We ran DFT (r2SCAN) on Pb$_2$KCsAs$_2$ (P3m1) and found that its harmonic mean of the directional hole effective masses is 0.416 mₑ, its Hill-averaged shear modulus G$_H$ is 13.41 GPa, its E$_{Hill}$ is 33.69 GPa, its c$_{11}$ is 44.06 GPa and its c$_{12}$ is 16.11 GPa.
We ran rev-vdW-DF2 on SnGaIrCa (Cmc2$_1$) and found that its DOS within ~0.2 eV of E$_F$ is 0.474 states/eV per atom.
When IrCo$_2$MoSi$_5$ (Cm) is calculated with RPA@r²SCAN, the E$_f$ is -0.31 eV atom⁻¹.
When In$_5$CsS$_8$ (C2/m) is calculated with DFT-PBEsol, the volume per atom is 23.7 Å3/atom.
When Al$_2$In$_2$AsSb$_3$ (Fmm2) is calculated with PET-OMat-S (machine-learned potential), the Debye temperature (elastic) is 238.0 K.
We ran hybrid DFT (HSE06) on Pt$_5$TiP (P4/mmm) (remark: doubtful: it includes the strain energy of another functional's geometry) and found that its E$_f$ is -0.83 eV atom⁻¹.
We ran r²SCAN-L on Pd$_2$Se$_3$ (R$\bar{3}$m) and found that its DOS within ~0.2 eV of E$_F$ is 0.338 states/eV per atom.
When NbPdSi (Pnma) (+1.2% biaxial strain in the (010) plane) is calculated with hybrid DFT (HSE06), the DOS within ~0.4 eV of E$_F$ is 0.422 states/eV per atom, the strain energy is 2.697 meV atom⁻¹ and the mean in-plane stress (negative in compression) is 2.444 GPa.
When InPt$_2$Cr (P4/mmm) ((001)-plane biaxial strain: +2.4%) is calculated with SCAN, the net magnetic moment μ is 0.00 μB/atom.
When HfLuNO$_2$ (Imma) is calculated with MACE-MPA-0 (machine-learned potential), the E$_f$ is -2.82 eV atom⁻¹.
We ran MS-PBEl on Cd$_5$Mg$_2$STe$_6$ (Cm) (-2% [010] uniaxial strain) and found that its calculated energy band gap is 1.16 eV.
When Mo3Ti2Se7Te3 (P3m1) is calculated with rev-vdW-DF2, the DOS within ~0.4 eV of E$_F$ is 0.533 states/eV per atom.
When YLaSbAs (R3m) is calculated with DFT (r2SCAN), the B$_0$ is 66 GPa.
We ran MS-B86bl on LuCaSi$_2$ (Amm2) (remark: doubtful: it includes the strain energy of another functional's geometry) and found that its E$_f$ is -0.55 eV atom⁻¹.
We ran LAK on Pb3Cd2Se5 (R-3m) and found that its calculated energy band gap is 0.90 eV.
When GaCdIr$_2$ (Fm$\bar{3}$m) is calculated with hybrid DFT (HSE06), the DOS within ~0.2 eV of E$_F$ is 0.204 states/eV per atom and the average electron speed at the Fermi level is 11.71 10⁵ m/s.
When Pd6Ge2Si (P-62m) is calculated with DFT-PBEsol, the density ρ is 10.40 g/cm3, the average nearest-neighbor distance is 2.489 angstrom, the a-axis length is 6.604 angstrom, the lattice parameter c is 3.432 angstrom and the avg. 1NN shell distance (Pd site) is 2.806 angstrom.
When In$_{12}$C$_2$P$_3$N (P1) is calculated with DFT (LDA), the calculated energy band gap is 0.00 eV.
We ran BLYP on Al$_4$Ga$_4$P$_5$As$_3$ (Pmm2) and found that its calculated energy band gap is 1.45 eV.
We ran DFT (r2SCAN) on NpRu2 (Fd-3m) (remark: doubtful) and found that its E$_f$ is -0.22 eV atom⁻¹.
We ran hybrid DFT (HSE06) on Ni2CrTaO6 (R3) and found that its maximum local spin moment is 2.576 Bohr magnetons.
We ran PET-MAD-S 1.6 (machine-learned potential) on Ca$_4$SeTe$_3$ (Cmmm) and found that its Hill-averaged shear modulus G$_H$ is 28.05 GPa, its E$_{Hill}$ is 68.87 GPa, its polycrystalline Poisson's ratio ν (Hill average) is 0.228, its speed of sound (longitudinal, polycrystalline) is 4.365 km/s, its speed of sound (shear waves, polycrystal) is 2.592 km/s and its Debye temperature (elastic) is 272.2 K.
When Ta$_2$Si (I4/mcm) (+2.4% strain along [110], no Poisson relaxation) is calculated with DFT (r2SCAN), the DOS within ~0.2 eV of E$_F$ is 0.499 states/eV per atom, the strain energy is 11.05 meV atom⁻¹ and the σ (uniaxial, tension positive) is 8.976 GPa.
When Ru$_3$Mo$_2$W (P$\bar{6}$m2) is calculated with DFT-PBEsol, the calculated energy band gap is 0.00 eV.